With GAM, we obtain for TaNbAsP$_3$ (space group No. 1) an energy of mixing from TaNbAs4 and TaNbP4 in the Cm structure of 8.338 meV/atom.